Computed values

- V2Fe5Pt (C222): GGA-PBEsol (remark: doubtful: the cell and its end members may not have kept one structure) mixing energy relative to VPt3 and VFe3 in the I4/mmm structure -17.59 meV per atom
- Zr2InAl (I-4m2), Cd incorporated on the In sublattice (Cd_{In}), doped with 11.1% cadmium: MN15-L DOS near E_F (about ±0.4 eV) 0.629 states/eV per atom
- Mg11YCu (C2/m), neutral Y-on-Cu antisite, 52-atom cell: HSE06 DOS near E_F (about ±0.4 eV) 0.397 states/eV per atom
- Mg3IrCu (Cmcm): MS-B86bl DOS near E_F (about ±0.2 eV) 0.405 states/eV per atom
- Heusler MnCo2Sn, In incorporated on the Mn sublattice (In_{Mn}), site fraction 1/8: r²SCAN substitution energy E_sub 1.61 eV
- In4P3As (P3m1), Zn incorporated on the In sublattice (Zn_{In}) (site 4 of 8), site fraction 1/24: r²SCAN lattice parameter a 4.179 Å, length of lattice vector c 27.63 Å, mean distance between the dopant and its 4 nearest neighbours 2.431 Å, relative change in volume per atom -1.107 %
- (1 1 0) Sc5GeTe4 surface (I4/m), thickness t = 12.9 Å: HSE06 (remark: doubtful: it includes the strain energy of another functional's geometry) specific surface energy 0.50 J m-2
- Ti2TaSi2 (P4/mbm), (101) surface, 9.0 Å film: AM05 work function Φ 3.52 eV
- Sc2TeS (R3m), (11-20) surface, 7.5 Å film: r2SCAN+rVV10 work function Φ 3.51 eV
- ZrVMo2N4 (P2/m): r²SCAN lattice parameter a 4.972 Å, length of lattice vector b 2.902 Å, length of lattice vector c 5.644 Å, calculated density 7.955 g/cm³, mean NN distance 2.134 Å, mean bond length at the Zr site for 6-fold coordination 2.268 Å
- KAuTe2 (P4/mbm): DD-RSH-CAM calculated largest energy gap near the Fermi level 1.238 eV, calculated HOMO-LUMO gap 1.238 eV
- Ca2RuZn3 (R-3m): HISS DOS near E_F (about ±0.4 eV) 0.373 states/eV per atom
- (0 0 1) WMo2O6 surface (P4_2/mnm), thickness t = 8.1 Å: HSE06 work function Φ 3.17 eV
- ZrNi2Si2 (I4/mmm), Re incorporated on the Ni sublattice (Re_{Ni}), site fraction 1/10: GGA-PBEsol substitution energy E_sub 1.48 eV
- Ti6ZnTe2 (P-62m), (10-10) surface, 6.1 Å film: HSE06 DOS near E_F (about ±0.2 eV) 0.847 states/eV per atom
- Cs2LiPO4 (Cmc2_1), neutral missing Li atom (V_{Li}), vs. pure elements, 32 atoms/cell: MS-B86bl (remark: doubtful: it includes the strain energy of another functional's geometry) ΔE_f 4.45 eV